{"compound": "zinc-blende GeC", "space_group": "F-43m", "method": "GFN1-xTB (tight binding)", "frequency of the highest optical mode at Γ in the computed cell [cm^-1]": 665.0, "ΔH_mix from the Fd-3m end members C and Ge [meV/atom]": 1050}
{"compound": "NaLiCdSiO4", "space_group": "Pmm2", "method": "DFT-PBEsol", "frequency of the highest optical mode at Γ in the computed cell [cm^-1]": 806.8}
{"compound": "In4P3N", "space_group": "P-43m", "method": "MACE-MPA-0 (machine-learned potential)", "frequency of the highest optical mode at Γ in the computed cell [cm^-1]": 385.0, "alloy formation enthalpy from the F-43m parent compounds InP and InN [meV/atom]": 87.85}
{"compound": "VNbSe5", "space_group": "P2/m", "method": "PET-MAD-S 1.6 (machine-learned potential)", "frequency of the highest optical mode at Γ in the computed cell [cm^-1]": 353.7}
{"compound": "Zn4TeS3", "space_group": "P-43m", "method": "DFT-PBE", "frequency of the highest optical mode at Γ in the computed cell [cm^-1]": 275.5, "alloy formation enthalpy from the F-43m parent compounds ZnTe and ZnS [meV/atom]": 52.37}
{"compound": "ordered InAs0.75P0.25", "space_group": "P-43m", "method": "DFT-PBE", "remark": "doubtful", "frequency of the highest optical mode at Γ in the computed cell [cm^-1]": 275.6}
{"compound": "ordered Sn0.5Si0.5C", "space_group": "P-4m2", "method": "PET-OMat-S+D3(BJ) (machine-learned potential)", "frequency of the highest optical mode at Γ in the computed cell [cm^-1]": 723.7, "alloy formation enthalpy from the F-43m parent compounds SiC and SnC [meV/atom]": 106.9}
{"compound": "CaSc2Te2Se2", "space_group": "P2/m", "method": "DFT-PBEsol", "frequency of the highest optical mode at Γ in the computed cell [cm^-1]": 277.5, "hole effective mass (harmonic mean over directions) [m₀]": 0.233}
{"compound": "rock-salt MgS", "space_group": "Fm-3m", "method": "PET-OMat-S (machine-learned potential)", "frequency of the highest optical mode at Γ in the computed cell [cm^-1]": 294.9}
{"compound": "vanadium(III) chloride (VCl3)", "system": "sheet", "method": "DFT-PBEsol", "frequency of the highest optical mode at Γ in the computed cell [cm^-1]": 361.6, "highest spin magnetic moment among all atomic sites [μB]": 1.823}
{"compound": "zinc-blende HgSe", "space_group": "F-43m", "method": "SevenNet-0 (machine-learned potential)", "frequency of the highest optical mode at Γ in the computed cell [cm^-1]": 149.6}
{"compound": "ordered Na0.5Li0.5Cl", "space_group": "P4/mmm", "method": "rev-vdW-DF2", "frequency of the highest optical mode at Γ in the computed cell [cm^-1]": 224.7}
{"compound": "zinc-blende aluminum antimonide", "method": "DFT-PBE", "frequency of the highest optical mode at Γ in the computed cell [cm^-1]": 329.6}
{"compound": "LiSbSeS", "space_group": "Pm", "method": "PET-OMat-S (machine-learned potential)", "frequency of the highest optical mode at Γ in the computed cell [cm^-1]": 343.5}
{"compound": "PbMg5TeSSe4", "space_group": "Cm", "method": "PET-OMat-S+D3(BJ) (machine-learned potential)", "frequency of the highest optical mode at Γ in the computed cell [cm^-1]": 349.5}
{"compound": "w-indium(III) nitride", "method": "MACE-MPA-0+D3(BJ) (machine-learned potential)", "frequency of the highest optical mode at Γ in the computed cell [cm^-1]": 564.8}
{"compound": "Ba4Zn3CdO4Se4", "space_group": "Pm", "method": "MACE-MPA-0 (machine-learned potential)", "frequency of the highest optical mode at Γ in the computed cell [cm^-1]": 524.2}
{"compound": "ordered PbSe0.5S0.5", "space_group": "P4/mmm", "method": "SCAN", "frequency of the highest optical mode at Γ in the computed cell [cm^-1]": 97.79, "alloy formation enthalpy from the Fm-3m parent compounds PbS and PbSe [meV/atom]": 13.50}
{"compound": "ordered Si0.375Ge0.625", "space_group": "P-43m", "method": "GFN1-xTB (tight binding)", "frequency of the highest optical mode at Γ in the computed cell [cm^-1]": 326.7, "ΔH_mix from the Fd-3m end members Si and Ge [meV/atom]": -48.10}
{"compound": "Al2InGa3As6", "space_group": "P31m", "method": "SevenNet-l3i5+D3(BJ) (machine-learned potential)", "frequency of the highest optical mode at Γ in the computed cell [cm^-1]": 347.2, "alloy formation enthalpy from the P3m1 parent compounds InGaAs2 and AlGaAs2 [meV/atom]": -5.110}
{"compound": "HgIrO3", "space_group": "Cmcm", "method": "MACE-MPA-0 (machine-learned potential)", "frequency of the highest optical mode at Γ in the computed cell [cm^-1]": 632.3}
{"compound": "zinc-blende tin carbide", "method": "PET-OMat-S (machine-learned potential)", "frequency of the highest optical mode at Γ in the computed cell [cm^-1]": 619.4}
{"compound": "aluminium niobate (AlNbO4)", "space_group": "Cmc21", "method": "SevenNet-l3i5 (machine-learned potential)", "frequency of the highest optical mode at Γ in the computed cell [cm^-1]": 922.7}
{"compound": "Al3Ga2P5", "space_group": "I-4m2", "method": "DFT-PBE", "frequency of the highest optical mode at Γ in the computed cell [cm^-1]": 464.0}